Simulation summary

[DFT-PBEsol] HfPdNi2Si4 [Pm, monoclinic], -2.4% uniaxial strain parallel to [001]: calculated band gap = 0.00 eV
[DFT-PBEsol] Na2YBiO4 [P2/m]: calculated band gap = 2.14 eV